Calculated properties

According to DFT-HSE06, a (100) film of MgNi2Si2 (about 11 Å thick (on the ordered crystal's own axes), with In for the outermost Mg) has a near-Fermi-level density of states (DOS, window half-width ≈ 0.2 eV) of 0.297 states/eV per atom.

According to r²SCAN+SOC, RuMo8 (110) (#139) (13.2 Å film) (remark: doubtful) has a near-Fermi-level density of states (DOS, window half-width ≈ 0.2 eV) of 0.972 states/eV per atom.

According to DFT-HSE06, Au5Ti3 (110) (#123) (12.0 Å film) has a near-Fermi-level density of states (DOS, window half-width ≈ 0.2 eV) of 0.395 states/eV per atom, a spin polarization around the Fermi energy of -2.54 % and a max. atomic spin moment ms of 1.417 Bohr magnetons.

At the optB88-vdW level, NbWMoSe6 (Cm) shows a near-Fermi-level density of states (DOS, window half-width ≈ 0.2 eV) of 0.426 states/eV per atom.

According to DFT-HSE06, Ni4GdAs2 (100) (#136) (10.8 Å film) has a near-Fermi-level density of states (DOS, window half-width ≈ 0.2 eV) of 0.186 states/eV per atom, a spin polarization around the Fermi energy of 44.73 % and a max. atomic spin moment ms of 7.154 Bohr magnetons.

According to DFT-PBEsol, Pd4PtTa2 (100) (#12) (8.9 Å film) has a near-Fermi-level density of states (DOS, window half-width ≈ 0.2 eV) of 0.646 states/eV per atom.

At the DFT-r2SCAN level, PtMg2SrSi (100) (#107) (6.6 Å film) shows a near-Fermi-level density of states (DOS, window half-width ≈ 0.2 eV) of 0.571 states/eV per atom.

At the DFT-PBEsol level, AlPt5 (#123) shows a near-Fermi-level density of states (DOS, window half-width ≈ 0.2 eV) of 1.129 states/eV per atom, an isotropic shear modulus μ (Hill approximation) of 71.24 GPa, an aggregate Young's modulus Y (VRH) of 195.7 GPa, a C11 of 395.3 GPa, a C12 of 153.8 GPa and a C13 of 224.0 GPa.

At the DFT (LDA) level, SnFe3 (111) (#221) (8.6 Å film) shows a near-Fermi-level density of states (DOS, window half-width ≈ 0.2 eV) of 0.730 states/eV per atom, a spin polarization around the Fermi energy of -40.67 % and a max. atomic spin moment ms of 2.306 Bohr magnetons.

According to r²SCAN+SOC, full-Heusler Pd2MgSb (110) (9.1 Å film) (remark: doubtful) has a near-Fermi-level density of states (DOS, window half-width ≈ 0.2 eV) of 0.317 states/eV per atom.

At the HISS level, Sn3Pd2RhYLa2 (010) (#38) (6.5 Å film) shows a near-Fermi-level density of states (DOS, window half-width ≈ 0.2 eV) of 0.447 states/eV per atom.

At the DFT-PBEsol level, TaNbC2 (P4/nmm) shows a near-Fermi-level density of states (DOS, window half-width ≈ 0.2 eV) of 0.327 states/eV per atom, an isotropic shear modulus μ (Hill approximation) of 234.2 GPa, an aggregate Young's modulus Y (VRH) of 569.0 GPa, a C11 of 624.9 GPa, a C12 of 249.5 GPa and a C13 of 115.0 GPa.

According to v2-sregTM, the (001) surface of Sr5Ca2 (C2/c) (5.3 Å film) has a near-Fermi-level density of states (DOS, window half-width ≈ 0.2 eV) of 1.246 states/eV per atom.

According to DFT-PBEsol, ScCa2O3 (001) (#71) (9.9 Å film) has a near-Fermi-level density of states (DOS, window half-width ≈ 0.2 eV) of 0.326 states/eV per atom.

According to DFT-r2SCAN, Zn5Sc4Ca (101) (#123) (6.6 Å film) has a near-Fermi-level density of states (DOS, window half-width ≈ 0.2 eV) of 0.945 states/eV per atom.

At the DFT-PBEsol level, the (001) surface of InAl8 (I4/mmm) (4.0 Å film) (remark: doubtful) shows a near-Fermi-level density of states (DOS, window half-width ≈ 0.2 eV) of 0.545 states/eV per atom.

At the DFT-r2SCAN level, ZnCoRhMn (#216) shows a near-Fermi-level density of states (DOS, window half-width ≈ 0.2 eV) of 0.919 states/eV per atom, a ⟨vF⟩ of 2.370 10⁵ m/s, a spin polarization around the Fermi energy of -49.65 % and a max. atomic spin moment ms of 3.638 Bohr magnetons.

At the DFT (LDA) level, ScYSb (#129) shows a near-Fermi-level density of states (DOS, window half-width ≈ 0.2 eV) of 0.903 states/eV per atom.

At the DFT-HSE06 level, Al4RhYGe2 (11-20) (#166) (10.2 Å film) (remark: doubtful) shows a near-Fermi-level density of states (DOS, window half-width ≈ 0.2 eV) of 0.261 states/eV per atom.

According to PBEsol+SOC, PtCo2Si2 (#127) has a near-Fermi-level density of states (DOS, window half-width ≈ 0.2 eV) of 0.596 states/eV per atom.

According to DFT-r2SCAN, a (110)-oriented film of IrVNbTi (about 13 Å thick, with Co for the outermost Ir) has a near-Fermi-level density of states (DOS, window half-width ≈ 0.2 eV) of 0.915 states/eV per atom.

At the vdW-DF level, Pd5Pt2Fe2 (100) (#12) (8.2 Å film) shows a near-Fermi-level density of states (DOS, window half-width ≈ 0.2 eV) of 1.017 states/eV per atom, a spin polarization around the Fermi energy of -40.60 % and a max. atomic spin moment ms of 3.178 Bohr magnetons.

According to HSE03, ZrPo (#194) has a near-Fermi-level density of states (DOS, window half-width ≈ 0.2 eV) of 0.287 states/eV per atom.

According to DFT-PBEsol, CuPdZrMg (110) (#216) (9.1 Å film) has a near-Fermi-level density of states (DOS, window half-width ≈ 0.2 eV) of 0.779 states/eV per atom.